formula, case, method, remark, "core-level W 4f7/2 binding energy (from the Fermi level, calibrated to one measured line) [eV]", core-level W 4f7/2 binding-energy shift (relative to the substrate's own line) [eV]
bare W(110) surface, "surface W atom (bonded to 10 W, and to 2 C and W of the adsorbate; level with the adsorbate-free surface's top heavy atom) beside the adsorbed product of the step W(CO)5* → W(CO)4* + CO* (earlier: W(CO)6 dissociates at its bond to CO), coverage 0.88 per nm²", PBEsol ΔSCF on r²SCAN+rVV10 geometries, "its lab check passed, but had no case like this; the product may have lower forms", 31.23, -0.16